Simulation summary

alpha-cristobalite SiO<sub>2</sub> (101) surface carrying 4.9 × 10¹⁴ single silanols/cm², band of the antisymmetric C-H stretch of CH3 bonded to Hf (2 modes per cell) at the reacting site after the step O-H* + HfCp2Me2 → O-Hf(C5H5)2Me* + CH4, supercell cross-section 1.6 nm²; rev-vdW-DF2 (remark: such values missed their lab check in r2SCAN+rVV10; the product may have lower forms); intensity-weighted average harmonic wavenumber: 2989 cm^-1
hydroxylated monoclinic HfO2(-111), with 2.3 terminal OH, 2.3 bridging OH and 2.3 H2O per nm², surface Hf atom (bonded to 6 O, and to N of the adsorbate; 1.9 Å below the adsorbate-free surface's top heavy atom) beside intact adsorbed Hf(NEtMe)4, coverage 0.76 per nm²; r2SCAN on r2SCAN+rVV10 geometries (remark: at best metastable, as a reacted form is lower; a bond of the surface opens); initial-state Bader charge of Hf (no core hole): 2.65 e; Hf Bader charge (core-hole state, incl. hole charge): 2.76 e
amorphous In-Ga-Zn oxide (In:Ga:Zn = 1:4:1), Ga atom (with a share of the trapped electrons; neighbours O at 1.85, 1.87 and 1.92 Å; nearest metal In at 2.67 Å; 1.46 Å from the defect) at an O vacancy holding one H (charge -1; as H on metal; the missing O was bonded to 1 In, 1 Ga and 1 Zn; nearest metals Ga at 1.5 Å, In at 1.8 Å, Zn at 2.3 Å, In at 3.4 Å and Ga at 3.6 Å); LAK ΔSCF on r2SCAN geometries (remark: not checked against measurements; a learned potential made the glass; metals trap two of the electrons, and in HSE06 such forms are almost never as stable as charge +1; without the cell's charged background, about 0.2 eV higher per unit of positive charge); Ga 2p chemical shift in binding energy, referenced to the average of all Ga sites in the defect-free film: -0.87 eV
zinc-blende BN, interstitial potassium atom; DD-RSH-CAM (remark: a lower state may be missing; the carriers may be the host's own; a further charge may be stable; this method missed its lab check); only stable charge state: 1 e